{"formula": "rhombohedral CsPd2O3", "sg": "R-3m, rhombohedral", "case": "(0001) surface", "xc": "r2SCAN", "γ_surf [J m-2]": 0.25}
{"formula": "CaRhO3", "sg": "Cmcm", "xc": "r²SCAN+DMFT at 600 K, paramagnetic, with an assumed rate for phonons", "remark": "with mostly assumed scattering", "ρ_DMFT(600 K) [μΩ·cm]": 338}